With r2SCAN with a full core hole, we obtain for a hydroxyl's O at interstitial H (charge +1) in a-InGaZnO (In:Ga:Zn = 2:2:1) (remark: such values missed their lab check; a learned potential made the glass; some sites include a lasting rearrangement of the glass) an average shift in the center of gravity of the O K-edge absorption spectrum relative to the same atom without the defect (33 sites) of 0.93 eV, a change in centroid energy of an atom's O K-edge absorption on introducing the defect, lowest of 33 sites of 0.62 eV, a shift in the centre of gravity of the O K-edge absorption with respect to the same atom in the absence of the defect, maximum across 33 sites of 1.34 eV, a 1σ spread in the O K-edge centroid shift across 33 sites of 0.18 eV and an O K-edge XAS centroid shift versus the same atom in the defect-free cell, averaged over 3 sites with 2 Ga neighbours of 1.06 eV.
With optB88-vdW//rev-vdW-DF2, we obtain for the reaction CNH* → CN* + H* on Al/Cu-terminated η2-CuAl(001) (axes b < c < a) (remark: not checked against measurements) a reaction energy for separately adsorbed reactants and products of -0.72 eV.
Calculations on interstitial Cl in luzonite Ga3AlAs4 (P-43m) (an ordered alloy, with the pure elements as reservoirs) with rev-vdW-DF2 with HSE06 band edges (remark: a lower state may be missing; not checked against measurements) yield a defect formation energy with EF halfway between the VBM and CBM of 1.51 eV and a defect charge state q (EF at midgap) of 1 e.
Calculations on a Pd-on-Si substitution in orthorhombic rhodium silicide (RhSi) (Pnma) with optB86b-vdW on r2SCAN geometries (remark: not checked against measurements) yield a solution energy of Pd relative to bulk Pd and bulk Si of 2.88 eV.